Simulation summary

## marcasite FeS2 (No. 58)
hybrid DFT (HSE06) results
calculated electronic band gap: 2.18 eV